PBE gives Al3Nb3C5 (P63/mmc, #194) an electronic density of states near the Fermi level (within about 0.4 eV) of 0.302 states/eV per atom.

MS2 gives Nb4TiHf2N7 (Imm2, #44) (sheared by +3.38% between the [100] and [001] axes) an electronic density of states near the Fermi level (within about 0.4 eV) of 0.400 states/eV per atom.

optB88-vdW predicts that Ta4BC (I422) has an electronic density of states near the Fermi level (within about 0.4 eV) of 0.437 states/eV per atom.

SCAN gives NbV2TiO8 (Cmmm, #65) (-1.5% [100] uniaxial strain) an electronic density of states near the Fermi level (within about 0.4 eV) of 0.279 states/eV per atom, a spin polarisation in the vicinity of the Fermi level of 98.89 % and a highest spin moment of any atom of 1.400 Bohr magnetons.